First-principles data

We ran r²SCAN on a Ga atom (neighbours O at 1.85, 1.85, 1.87 and 1.87 Å; nearest metal Ga at 3.03 Å; 3.84 Å from the defect) at interstitial H (charge +1; as a hydroxyl; nearest metals Zn at 2.2 Å, Zn at 2.4 Å, In at 2.5 Å, Ga at 2.7 Å and Ga at 2.8 Å) in non-crystalline InGaZnO4 (remark: such values missed their lab check; a learned potential made the glass) and found that its quadrupole coupling C_Q of ⁷¹Ga is 14.6 MHz and its field-gradient asymmetry η is 0.78.